first transition state in the aqueous cleavage of the Si-O bond of SiF2-O in the ring SiF2O(SiH2O)2 (a cluster model of strained SiO2) by acid hydrolysis with H3O⁺, 3 further explicit waters, etchant at 1 mol/L, associative path; at this point: Si-O forms
functional: B3LYP-D4/C-PCM
length of the Si–O bond to the leaving group: 1.624 angstrom
imag. freq. (abs. value): 127 cm^-1
length of the forming Si–O bond: 2.268 angstrom
attack angle relative to the bond to the leaving group: 82 °

intermediate of the gas-phase ligand exchange Ir(acac)(CO)2 + SiH(CH3)3 → IrH(CO)2 + Si(CH3)3(OC(CH3)(CHC(CH3)(O))), singlet, whose only reacting bonds are the old Ir-O and the new Ir-H; acac: acetylacetonate
functional: ωB97X-D3(BJ)
Si-O bond distance (bond that forms during the reaction): 3.00 angstrom
Si-O MBO (bond formed on reaction): 0.04

the third transition state in the aqueous cleavage of the Si-O bond of Si(OH)2F-OSi(OH)3 (a cluster model of SiO2) by water, 3 further explicit waters, in pure water, associative path; at this point: H transfer
functional: B3LYP-D4/C-PCM
length of the Si–O bond to the leaving group: 1.843 angstrom
imag. freq. (abs. value): 539 cm^-1

transition state in the aqueous cleavage of the Si-O bond of Si(SiH3)3-OH (a cluster model of silicon) by HF with H3O⁺, 3 further explicit waters, etchant at 1 mol/L, its parts already together, direct path with no adduct; at this point: Si-F forms, Si-O breaks and 3 H transfers
functional: B3LYP-D4/C-PCM
length of the Si–O bond to the leaving group: 1.821 angstrom
imag. freq. (abs. value): 147 cm^-1
length of the forming Si–F bond: 2.423 angstrom
attack angle relative to the bond to the leaving group: 177 °

the second intermediate in the aqueous cleavage of the Si-O bond of Si(OSiH3)2Cl-OSiH3 (a cluster model of SiO2) by water, 3 further explicit waters, in pure water, associative path; at this point: adduct
functional: B3LYP-D4/C-PCM
length of the Si–O bond to the leaving group: 1.758 angstrom

the second transition state in the aqueous cleavage of the Si-O bond of Si(OSiH3)(OH)2-OH (a cluster model of SiO2) by H3PO4, 3 further explicit waters, etchant at 1 mol/L, associative path; at this point: Si-O breaks
functional: B3LYP-D4/C-PCM
length of the Si–O bond to the leaving group: 2.269 angstrom
imag. freq. (abs. value): 88 cm^-1

second transition state for Si–O bond cleavage by aqueous F⁻ in the SiO2 cluster model Si(OH)F2-OSiH3, 1 further explicit water, etchant at 1 mol/L, associative path; at this point: Si-O breaks and H transfer
functional: B3LYP-D4/C-PCM
length of the Si–O bond to the leaving group: 2.585 angstrom
imag. freq. (abs. value): 181 cm^-1

gaseous Si(OEt), name: ethoxosilicon
functional: ωB97X-D3(BJ)
d(Si–O): 1.637 angstrom